First-principles data

Task: estimate the r²SCAN result for Ni2 Y4 Zn5 (#10).
Answer: volume-specific absorption cross-section σ_abs/V of a small sphere in H₂O (400–700 nm) 23 μm²/μm³ and volume-specific absorption cross-section σ_abs/V of a small sphere in H₂O (700–1350 nm) 5.0 μm²/μm³

Q: What does r²SCAN give for FeCoNi2 (I4/mmm)?
A: The volume-specific absorption cross-section σ_abs/V of a small sphere in H₂O (400–700 nm) is 11 μm²/μm³ and the volume-specific absorption cross-section σ_abs/V of a small sphere in H₂O (700–1350 nm) is 4.4 μm²/μm³.

Task: estimate the r²SCAN result for Cu2 Mg3 (#127).
Answer: volume-specific absorption cross-section σ_abs/V of a small sphere in H₂O (400–700 nm) 9.6 μm²/μm³ and volume-specific absorption cross-section σ_abs/V of a small sphere in H₂O (700–1350 nm) 1.4 μm²/μm³

Task: estimate the r²SCAN result for Mo6 Nb2 Ta1 W3 (#71).
Answer: volume-specific absorption cross-section σ_abs/V of a small sphere in H₂O (400–700 nm) 11 μm²/μm³ and volume-specific absorption cross-section σ_abs/V of a small sphere in H₂O (700–1350 nm) 3.9 μm²/μm³

Task: estimate the r²SCAN result for CaRh2GaGe (I4mm).
Answer: volume-specific absorption cross-section σ_abs/V of a small sphere in H₂O (400–700 nm) 18 μm²/μm³ and volume-specific absorption cross-section σ_abs/V of a small sphere in H₂O (700–1350 nm) 6.9 μm²/μm³

Task: estimate the r²SCAN result for C1 Ta3 (#59).
Answer: volume-specific absorption cross-section σ_abs/V of a small sphere in H₂O (400–700 nm) 12 μm²/μm³ and volume-specific absorption cross-section σ_abs/V of a small sphere in H₂O (700–1350 nm) 4.4 μm²/μm³

Q: What does r²SCAN give for Al1 C2 Ge1 Ta4 (#187)?
A: The volume-specific absorption cross-section σ_abs/V of a small sphere in H₂O (400–700 nm) is 14 μm²/μm³ and the volume-specific absorption cross-section σ_abs/V of a small sphere in H₂O (700–1350 nm) is 4.9 μm²/μm³.

Task: estimate the r²SCAN result for Mg1 Pd9 Te2 (#123).
Answer: volume-specific absorption cross-section σ_abs/V of a small sphere in H₂O (400–700 nm) 15 μm²/μm³ and volume-specific absorption cross-section σ_abs/V of a small sphere in H₂O (700–1350 nm) 3.9 μm²/μm³

Task: estimate the r²SCAN result for Pt4 Sc5 Zr1 (#123).
Answer: volume-specific absorption cross-section σ_abs/V of a small sphere in H₂O (400–700 nm) 31 μm²/μm³ and volume-specific absorption cross-section σ_abs/V of a small sphere in H₂O (700–1350 nm) 4.8 μm²/μm³

Task: estimate the r²SCAN result for Co2 Fe1 (#123).
Answer: volume-specific absorption cross-section σ_abs/V of a small sphere in H₂O (400–700 nm) 14 μm²/μm³ and volume-specific absorption cross-section σ_abs/V of a small sphere in H₂O (700–1350 nm) 6.2 μm²/μm³

Q: What does r²SCAN give for B2 Ge1 Ni5 Zn2 (#127)?
A: The volume-specific absorption cross-section σ_abs/V of a small sphere in H₂O (400–700 nm) is 21 μm²/μm³ and the volume-specific absorption cross-section σ_abs/V of a small sphere in H₂O (700–1350 nm) is 5.8 μm²/μm³.

Task: estimate the r²SCAN result for Mo3OsBe8 (P3m1).
Answer: volume-specific absorption cross-section σ_abs/V of a small sphere in H₂O (400–700 nm) 10 μm²/μm³ and volume-specific absorption cross-section σ_abs/V of a small sphere in H₂O (700–1350 nm) 4.2 μm²/μm³

Task: estimate the r²SCAN result for La2 P1 Rh6 (#225).
Answer: volume-specific absorption cross-section σ_abs/V of a small sphere in H₂O (400–700 nm) 14 μm²/μm³ and volume-specific absorption cross-section σ_abs/V of a small sphere in H₂O (700–1350 nm) 5.9 μm²/μm³

Q: What does r²SCAN give for Au1 La1 Mg1 Zn2 (#44)?
A: The volume-specific absorption cross-section σ_abs/V of a small sphere in H₂O (400–700 nm) is 23 μm²/μm³ and the volume-specific absorption cross-section σ_abs/V of a small sphere in H₂O (700–1350 nm) is 4.9 μm²/μm³.

Q: What does r²SCAN give for Ag1 La1 Mg1 (#187)?
A: The volume-specific absorption cross-section σ_abs/V of a small sphere in H₂O (400–700 nm) is 27 μm²/μm³ and the volume-specific absorption cross-section σ_abs/V of a small sphere in H₂O (700–1350 nm) is 3.9 μm²/μm³.

Task: estimate the r²SCAN result for ScTi2Al5 (I4/mmm).
Answer: volume-specific absorption cross-section σ_abs/V of a small sphere in H₂O (400–700 nm) 14 μm²/μm³ and volume-specific absorption cross-section σ_abs/V of a small sphere in H₂O (700–1350 nm) 4.1 μm²/μm³